DFT results

[rigid-ion Morse (force field)] Zn₂Al₂O₅ (P6₃/mmc, hexagonal), at 8 GPa: volume = 9.7 Å³ per atom
[LDA] NiSnO₂Cl₂, sheet, -0.75% uniaxial strain along a shortest lattice vector (remark: doubtful): work function = 4.65 eV
[PBE] CdTe (P6₃/mmc, hexagonal): energy relative to the rocksalt structure = -32.22 meV/atom
[r²SCAN+rVV10] ZrSi₂ (Fddd, orthorhombic) (remark: doubtful: it includes the strain energy of another functional's geometry): energy relative to the Cmcm structure = 129.1 meV/atom
[PET-OMat-S+D3(BJ) (machine-learned potential)] Ga₃AlP₂As₂ (Amm2, orthorhombic), -2.4% uniaxial strain along [010]: volume = 21.2 Å³ per atom
[PBE] SiSn (F-43m) (remark: without LO-TO splitting): highest zone-center phonon frequency = 334 cm⁻¹
[PBEsol] Li₂HgPb (P6₃/mmc, hexagonal), on the lattice of Li2MgPb: mean distance to the nearest neighbour = 2.836 Å, mean distance from the Hg site to its 9 nearest neighbours = 3.040 Å
[PBE] TiAg (P4/nmm, tetragonal): density of states at the Fermi level = 0.587 states/eV per atom, mean Fermi velocity = 3.872 10⁵ m/s